Simulation summary

1. AlGa3Si2O10 [Pnn2]: r²SCAN mass density 4.117 g/cc, mean nearest-neighbour distance 1.715 Å, lattice constant a 7.957 Å, b-axis length 8.069 Å, lattice constant c 5.684 Å, average distance between Al and its 5 nearest neighbours 1.914 Å
2. ordered Sn0.8Ge0.2Se [R-3m]: GGA-PBEsol compression modulus 58 GPa
3. LiAu5Al [P4/mmm]: r²SCAN mass density 13.96 g/cc, mean nearest-neighbour distance 2.665 Å, lattice constant a 4.153 Å, lattice constant c 7.023 Å, average distance from the Li site to its 12 nearest neighbors 2.887 Å
4. Ti4PdAu [Cmmm]: PET-OMat-S (machine-learned potential) volume 16.7 Å3/atom